DFT results

Calculations on C1 N1 Ti2 (P3m1) with LDA yield a D(E) averaged from about 0.4 eV below to about 0.4 eV above EF of 0.313 states/eV per atom.
Calculations on a neutral Se-site vacancy (site 1 of 5) in Pt2 S1 Se5 Ta1 (Cm) (36-atom cell) with HISS (remark: doubtful: the average over energy may be far from the value at the Fermi level itself, and can even change the other way) yield a D(E) averaged from about 0.4 eV below to about 0.4 eV above EF of 0.139 states/eV per atom.
Calculations on neutral N in an interstitial position in As1 S1 Zr1 (C2/m) (30-atom cell) with HISS yield a D(E) averaged from about 0.4 eV below to about 0.4 eV above EF of 0.085 states/eV per atom.
With r²SCAN+rVV10, we obtain for a Sb atom occupying a Fe lattice site (15-fold site) in xifengite (Fe5Si3) (1 in 20) a D(E) averaged from about 0.4 eV below to about 0.4 eV above EF of 0.606 states/eV per atom, a degree of spin polarisation around EF of -48.93 % and a largest single-site spin moment (m_max) of 2.333 μ_B.
Calculations on neutral H in an interstitial position in Mg2Sc3Ag intermetallic (P4/mmm) (24-atom cell) with OFR2 yield a D(E) averaged from about 0.4 eV below to about 0.4 eV above EF of 0.939 states/eV per atom.
Calculations on a neutral Rh antisite on the P site (9-fold site) in tantalum rhodium phosphide (TaRhP) (P31m) (27-atom cell) with r2SCAN (remark: doubtful: the average over energy may be far from the value at the Fermi level itself, and can even change the other way) yield a D(E) averaged from about 0.4 eV below to about 0.4 eV above EF of 0.441 states/eV per atom.
With HSE06, we obtain for a neutral vanadium-site vacancy in vanadium iridium oxide (VIrO5) (C2/c) (28-atom cell) a D(E) averaged from about 0.4 eV below to about 0.4 eV above EF of 0.046 states/eV per atom, a degree of spin polarisation around EF of 76.43 %, a net μ_spin per cell of 3 μ_B and a largest single-site spin moment (m_max) of 0.888 μ_B.
Calculations on an Al atom occupying a Ga lattice site (next to 11 Co and 1 Ga) in Co13Ga3 intermetallic (Amm2) (1 in 6) with PBEsol yield a D(E) averaged from about 0.4 eV below to about 0.4 eV above EF of 1.165 states/eV per atom, a degree of spin polarisation around EF of -53.24 %, a net μ_spin per cell of 34.58 μ_B and a largest single-site spin moment (m_max) of 1.679 μ_B.
Calculations on a neutral Ga-site vacancy in titanium gallium nitride (Ti3Ga2N) (P4132) (24-atom cell) with HISS yield a D(E) averaged from about 0.4 eV below to about 0.4 eV above EF of 0.498 states/eV per atom.
With rMS-RPBEl, we obtain for Y3RuAl3Sn2 (P31m) a D(E) averaged from about 0.4 eV below to about 0.4 eV above EF of 0.359 states/eV per atom.
With vdW-DF2, we obtain for a Bi atom occupying a Te lattice site (site 1 of 2) in Nb1 Se6 Te2 W3 (P3m1) (1 in 6) (remark: doubtful: the average over energy may be far from the value at the Fermi level itself, and can even change the other way) a D(E) averaged from about 0.4 eV below to about 0.4 eV above EF of 0.420 states/eV per atom.
Calculations on a Hg atom occupying a Zn lattice site in Sc4AgZn2In intermetallic (R-3m) (1 in 8) with M06-SX yield a D(E) averaged from about 0.4 eV below to about 0.4 eV above EF of 0.447 states/eV per atom.